Calculated properties

With transition-state theory on HSE06-D3(BJ)//r2SCAN+rVV10, we obtain for Mo(CO)6 adsorbed on a full inhibitor layer of butanoic acid (bound by nPrCOOH + OH* → C4H7O2* + H2O; 3.4 per nm²), less one molecule per cell, on a-SiO2 slab with 4.1 surface OH per nm² (A = 1.45 nm² per cell) (remark: not checked against measurements; one patch of a glass that a learned potential made; the slab has a lower form; with estimated vibrations) an Arrhenius activation energy for molecular desorption (250 °C) of 0.65 eV, a lg(k_des/s⁻¹), molecular desorption, T = 150 °C of 8.7, a lg(k_des/s⁻¹), molecular desorption, T = 250 °C of 10.2 and a lg(k_des/s⁻¹), molecular desorption, T = 350 °C of 11.2.